First-principles data

When Ag₈OF₃ in P3̄m1, #164 is calculated with r²SCAN, the density of states within about 0.4 eV of the Fermi energy is 0.130 states/eV per atom and the enthalpy of mixing ΔH_mix from the P3̄m1 end members Ag₂F and Ag₂O is -13.73 meV/atom.
When a neutral lanthanum-site vacancy (V_La) (8-fold site) in La₅Sb₃ in P6₃/mcm, #193 (32-atom supercell) is calculated with PBE, the density of states within about 0.4 eV of the Fermi energy is 1.062 states/eV per atom.
We ran PBE on Ag and found that its density of states within about 0.4 eV of the Fermi energy is 0.290 states/eV per atom, its ħω_p (directional average) is 8.977 eV and its orientation-averaged ρλ product is 8.674 10⁻¹⁶ Ω m². When it is measured, the plasma energy is 8.81 eV.
When gold incorporated on the ruthenium sublattice (Au_Ru) (next to 12 Ru) in RhRu₃ in P6̄m2, #187 (biaxial ε∥ = -0.5% on (0001), 3.7% Au) is calculated with PBE, the density of states within about 0.4 eV of the Fermi energy is 0.997 states/eV per atom.
When gallium incorporated on the aluminum sublattice (Ga_Al) (6-fold site) in Al₃S₄ in I4₁/amd, #141 (1 out of 12) is calculated with PBE, the density of states within about 0.4 eV of the Fermi energy is 0.202 states/eV per atom.
When tungsten incorporated on the tantalum sublattice (W_Ta) in Al₆TaTi in P4/mmm, #123 (1 out of 4) is calculated with r²SCAN, the density of states within about 0.4 eV of the Fermi energy is 0.267 states/eV per atom.
When a neutral C interstitial in LaPd2Zn in P63/mmc (32-atom cell) is calculated with PBE, the density of states within about 0.4 eV of the Fermi energy is 0.439 states/eV per atom.
When LiAgSnSbAs in Pmm2 is calculated with PBE, the density of states within about 0.4 eV of the Fermi energy is 0.228 states/eV per atom and the enthalpy of mixing ΔH_mix from the P4̄m2 end members LiAgSnSb₂ and LiAgSnAs₂ is 10.41 meV/atom.
When Sn₆C₅Ge in P3m1, #156 is calculated with LDA, the density of states within about 0.4 eV of the Fermi energy is 0.132 states/eV per atom.
We ran LDA on Al₄YLa in I4̄m2, #119 and found that its density of states within about 0.4 eV of the Fermi energy is 0.571 states/eV per atom.
When PtYGe in F4̄3m, #216 is calculated with r²SCAN, the density of states within about 0.4 eV of the Fermi energy is 0.878 states/eV per atom.
When chromium incorporated on the tungsten sublattice (Cr_W) in HfWO₄ in Cmmm, #65 (1 out of 4) is calculated with PBE (remark: doubtful), the density of states within about 0.4 eV of the Fermi energy is 0.468 states/eV per atom and the spin polarisation near the Fermi level is -6.61 %.
When jacutingaite (HgPt₂Se₃) is calculated with r²SCAN, the density of states within about 0.4 eV of the Fermi energy is 0.177 states/eV per atom.
When cobalt incorporated on the nickel sublattice (Co_Ni) in fluorite-type NiSi₂ (1 out of 16) is calculated with PBEsol (remark: doubtful), the density of states within about 0.4 eV of the Fermi energy is 0.307 states/eV per atom.
We ran LDA on antimony incorporated on the sulfur sublattice (Sb_S) in a sheet of Nb₂CS₂ (with 25% antimony) and found that its density of states within about 0.4 eV of the Fermi energy is 0.323 states/eV per atom.
When a neutral Mn vacancy (next to 4 Mn and 4 Si) in inverse Heusler Mn2RuSi in F-43m (32-atom cell) is calculated with SCAN (remark: doubtful), the density of states within about 0.4 eV of the Fermi energy is 0.409 states/eV per atom, the spin polarisation near the Fermi level is 89.99 %, the net magnetic moment of the simulation cell (spin only) is 15 μB and the maximum local spin moment is 3.317 μB.